Formula, Space group, Case, Theory, Result, measured
thallium copper oxide TlCuO, No. 14, temperature: 300, hybrid DFT (HSE06), lattice thermal conductivity along c at 300 K by the Boltzmann equation in HSE06 0.27 W/(m K), -
Ag2NiTeO6, No. 146, temperature: 300, hybrid DFT (HSE06), lattice thermal conductivity along c at 300 K by the Boltzmann equation in HSE06 1.12 W/(m K), -
Bi4Ti3O12, I-43d, temperature: 300, hybrid DFT (HSE06), lattice thermal conductivity along c at 300 K by the Boltzmann equation in HSE06 1.56 W/(m K), -
Li5TaO5, C2/m, "temperature: 300, grain: 20", hybrid DFT (HSE06), lattice thermal conductivity along c at 300 K by the Boltzmann equation in HSE06 3.38 W/(m K), -
calcium vanadium oxide Ca3V2O8, No. 14, temperature: 300, hybrid DFT (HSE06), lattice thermal conductivity along c at 300 K by the Boltzmann equation in HSE06 2.31 W/(m K), Ca3V2O8 (R3c): thermal conductivity = 0.014 W/(cm K) (single crystal)
MgNi3O7, R-3, temperature: 300, hybrid DFT (HSE06), lattice thermal conductivity along c at 300 K by the Boltzmann equation in HSE06 10.45 W/(m K), -
Al2GeTe, No. 122, temperature: 300, hybrid DFT (HSE06), lattice thermal conductivity along c at 300 K by the Boltzmann equation in HSE06 21.61 W/(m K), -
AgCuGa2Te2Se2, No. 5, temperature: 300, hybrid DFT (HSE06), lattice thermal conductivity along c at 300 K by the Boltzmann equation in HSE06 2.09 W/(m K), -
gallium molybdenum rhenium oxide GaMo2ReO8, No. 8, temperature: 300, hybrid DFT (HSE06), lattice thermal conductivity along c at 300 K by the Boltzmann equation in HSE06 7.69 W/(m K), -
zinc-blende SnSi, -, temperature: 300, hybrid DFT (HSE06), lattice thermal conductivity along c at 300 K by the Boltzmann equation in HSE06 88.12 W/(m K); rise in the lattice thermal conductivity in HSE06 at 300 K with one isotope of each element 31.7 %, -
lanthanum copper oxide LaCuO3, No. 62, temperature: 300, hybrid DFT (HSE06), lattice thermal conductivity along c at 300 K by the Boltzmann equation in HSE06 7.30 W/(m K), -
scandium aluminum oxide ScAl3O6, No. 8, "temperature: 300, grain: 20", hybrid DFT (HSE06), lattice thermal conductivity along c at 300 K by the Boltzmann equation in HSE06 16.12 W/(m K), -
gallium titanium oxide Ga2Ti2O7, No. 12, temperature: 300, hybrid DFT (HSE06), lattice thermal conductivity along c at 300 K by the Boltzmann equation in HSE06 2.93 W/(m K), -
lead copper gallium oxide Pb2CuGaO4, No. 14, temperature: 300, hybrid DFT (HSE06), lattice thermal conductivity along c at 300 K by the Boltzmann equation in HSE06 0.61 W/(m K), -
ZnGeTeO6, P42nm, temperature: 300, hybrid DFT (HSE06), lattice thermal conductivity along c at 300 K by the Boltzmann equation in HSE06 15.89 W/(m K), -
calcium platinum oxide Ca2PtO4, No. 55, temperature: 300, hybrid DFT (HSE06), lattice thermal conductivity along c at 300 K by the Boltzmann equation in HSE06 29.95 W/(m K), -
AlN, F-43m, temperature: 300, hybrid DFT (HSE06), lattice thermal conductivity along c at 300 K by the Boltzmann equation in HSE06 313.58 W/(m K), "AlN (phase not stated): thermal conductivity = 180 W/(m K) (ceramic, sintered with 8% Y2O3, yttrium aluminate second phase)"
Ba2YGaO5, P21/c, temperature: 300, hybrid DFT (HSE06), lattice thermal conductivity along c at 300 K by the Boltzmann equation in HSE06 1.79 W/(m K), -
CaSiTeO6, P-31c, temperature: 300, hybrid DFT (HSE06), lattice thermal conductivity along c at 300 K by the Boltzmann equation in HSE06 5.65 W/(m K), -
mercury gallium oxide HgGa2O4, No. 62, temperature: 300, hybrid DFT (HSE06), lattice thermal conductivity along c at 300 K by the Boltzmann equation in HSE06 3.62 W/(m K), -
Li2CuVS4, P-42m, temperature: 300, hybrid DFT (HSE06), lattice thermal conductivity along c at 300 K by the Boltzmann equation in HSE06 9.99 W/(m K), -
beryllium molybdenum oxide Be4MoO7, No. 186, temperature: 300, hybrid DFT (HSE06), lattice thermal conductivity along c at 300 K by the Boltzmann equation in HSE06 29.17 W/(m K), -
AgZnSi3AsP4, No. 1, "temperature: 300, grain: 50", hybrid DFT (HSE06), lattice thermal conductivity along c at 300 K by the Boltzmann equation in HSE06 10.92 W/(m K); share of the lattice thermal conductivity in HSE06 at 300 K that is left in grains of 50 nm 23 %, -
KSc(CN2)2, No. 60, temperature: 300, hybrid DFT (HSE06), lattice thermal conductivity along c at 300 K by the Boltzmann equation in HSE06 2.85 W/(m K), -
cubic BP, -, temperature: 300, hybrid DFT (HSE06), lattice thermal conductivity along c at 300 K by the Boltzmann equation in HSE06 555.09 W/(m K), thermal conductivity = 490 W/(m K)
Cs4BaSr3As4O12, No. 146, temperature: 300, hybrid DFT (HSE06), lattice thermal conductivity along c at 300 K by the Boltzmann equation in HSE06 0.42 W/(m K), -
BeP2N4, No. 122, temperature: 300, hybrid DFT (HSE06), lattice thermal conductivity along c at 300 K by the Boltzmann equation in HSE06 162.91 W/(m K), -
MgGa2GeN4, Pmn21, temperature: 300, hybrid DFT (HSE06), lattice thermal conductivity along c at 300 K by the Boltzmann equation in HSE06 99.10 W/(m K), -
Cs7Cu7O12(O2)2, C2/m, temperature: 300, hybrid DFT (HSE06), lattice thermal conductivity along c at 300 K by the Boltzmann equation in HSE06 0.53 W/(m K), -
spinel ZnCo2O4, -, temperature: 300, hybrid DFT (HSE06), lattice thermal conductivity along c at 300 K by the Boltzmann equation in HSE06 65.30 W/(m K), -
gallium aluminum antimonide GaAlSb2, No. 115, temperature: 300, hybrid DFT (HSE06), lattice thermal conductivity along c at 300 K by the Boltzmann equation in HSE06 42.83 W/(m K), -
MgTeO4, No. 65, temperature: 300, hybrid DFT (HSE06), lattice thermal conductivity along c at 300 K by the Boltzmann equation in HSE06 45.24 W/(m K), -